First-principles data

With HSE06 on r2SCAN geometries, we obtain for a Zn atom (neighbours O at 1.85, 1.90 and 2.02 Å; H at 1.66 Å; nearest metal Zn at 2.81 Å; 1.62 Å from the defect) at an O vacancy holding one H (charge -1; as H on metal; the missing O was bonded to 1 In, 1 Ga and 2 Zn; nearest metals Zn at 1.6 Å, Zn at 1.9 Å, Ga at 2.2 Å, In at 2.6 Å and Ga at 3.0 Å) in amorphous InGaZnO4 (cooled at 3 K/ps) (remark: such values missed their lab check; a learned potential made the glass; metals trap two of the electrons, and in HSE06 such forms are almost never as stable as charge +1) a quadrupole coupling C_Q of ⁶⁷Zn of -28.4 MHz and a field-gradient asymmetry η of 0.29.